Calculations on hexagonal CaP(10-10) on top of orthorhombic CsPbBr3(010) with r2SCAN+rVV10 yield a work of separation of 1.28 J/m², a shortest distance across of 2.64 Å and an interface dipole of -2.02 eV.
With r2SCAN+rVV10, we obtain for Pm-3m Ni3Si(110) on F-43m AlAs(110) (remark: this method failed a lab check: work of separation) a work of separation of 2.80 J/m².
With r2SCAN+rVV10, we obtain for tetragonal HgCdTe2(100) [zincblende (110)] on top of tetragonal CuInS2(110) a work of separation of 0.42 J/m², a shortest distance across of 2.60 Å and an interface dipole of -0.60 eV.
Calculations on monoclinic Ir4Si5(001) on top of tetragonal Cu2CdSiTe4(001) with r2SCAN+rVV10 (remark: this method failed a lab check: work of separation) yield a work of separation of 1.13 J/m².